Calculated properties

Task: estimate the PBEsol on r2SCAN geometries result for Ir dissolved in vanadium nitride [No. 187] (chemical potentials bounded by the elemental phases or spontaneous vacancy formation, competing compounds not considered) (remark: the same calculation in r2SCAN missed its lab check).
Answer: activation energy for V-vacancy-mediated diffusion at equilibrium under V-rich conditions, referenced to the most stable site 7.19 eV and activation energy for V-vacancy-mediated diffusion at equilibrium under N-rich conditions, referenced to the most stable site 4.43 eV